DFT results

amorphous SiO2 with 4.1 OH per nm², reaction O-H* + SiH3(NiPr2) → O-SiH2(NiPr2)* + H2 (first ligand exchange), 1.45 nm² cell
functional: HSE06-D3(BJ)//r²SCAN+rVV10
remark: r2SCAN+rVV10 missed its lab check on barriers; one patch of a glass that a learned potential made
E$_{a}$ (from the adsorbed state): 1.65 eV